First-principles data

| Crystal | Space group | Case | Functional | Remark | Result |
|---|---|---|---|---|---|
| (001) monoclinic LiMnF4 surface | P21/c, monoclinic | 13.1 Å film | HSE06 hybrid DFT | - | E_surf 0.31 J/m² |
| monoclinic Ge5Si2C9 | Pm, monoclinic | Li_Si defect (next to 1 C), 12.5% Li | BEEF-vdW | - | density of states within about 0.4 eV of the Fermi energy 0.159 states/eV per atom |
| tetragonal Pd4Ag3Te | I4/mmm, tetragonal | neutral V_Te defect, 32-atom cell, from the pure elements | r2SCAN+D3(BJ)-ATM | - | formation enthalpy 2.05 eV |
| WMoS2Se2 | - | As substituting for S (next to 2 Mo and 1 W) in a sheet, 1 in 12 | DFT-LDA | doubtful: it includes the strain energy of another functional's geometry | substitutional energy 2.43 eV |